Crystal  Case  Functional  Remark  Average formation energy per adsorbate with respect to Br2 gas, 8.8 adsorbates/nm² [eV]  Average formation energy per adsorbate with respect to Br2 gas, 9.6 adsorbates/nm² [eV]
Br-adatom-covered C49-TiSi2(021) (Si-terminated, axes a < c < b)  surface cell area 1.36 nm²  RPBE//rev-vdW-DF2  not checked against measurements; the surface itself rearranges  -1.17  -1.06